DFT results

Calculations on a surface Pt atom (bonded to 9 Pt, and to Si of the adsorbate; 0.1 Å above the adsorbate-free surface's top heavy atom; one of 2 alike) beside reacted SiH2I2 (split into SiH (on Pt), H (on Pt) and 2 × I (on Pt)) on pristine Pt(111) (at a coverage of 0.94/nm²) with r2SCAN ΔSCF on r2SCAN+rVV10 geometries (remark: its lab check passed, but had no case like this; other products may be lower) yield a Pt 4f7/2 core-level binding energy relative to EF (calibrated against one experimental peak) of 71.39 eV, a Pt 4f7/2 binding energy shift relative to the substrate peak of 0.33 eV, an initial-state component of the Pt 4f7/2 binding energy shift with respect to the substrate line of -0.10 eV and a final-state term of ΔEB(Pt 4f7/2) relative to the substrate peak of 0.43 eV.